First-principles data

Q: What does rev-vdW-DF2//r²SCAN+rVV10 give for the reaction O-SiH(NMe2)2* → O-SiH(NMeCH2)* + HNMe2 (hydrogen transfer between ligands; following O-H* + SiH(NMe2)3 → O-SiH(NMe2)2* + HNMe2; the grafted Si is bonded to one O of the surface) on amorphous SiO2 with 4.1 OH per nm² (1.45 nm² cell) (remark: not checked against measurements; one patch of a glass that a learned potential made)?
A: The E_a is 2.43 eV.

Task: estimate the rev-vdW-DF2//r²SCAN+rVV10 result for the etch step (*Si)GeH3 → *SiH + GeH2(g) (GeH2 leaving) on Si(111), with one H on each top Si atom (1.15 nm² cell) (remark: r2SCAN+rVV10 missed its lab check on barriers; a lower path may exist; the products lie above the transition state; the saddle covers only part of the step).
Answer: E_a 1.34 eV and max_(i<j) (E_j − E_i) along the reaction path, including desorption 2.01 eV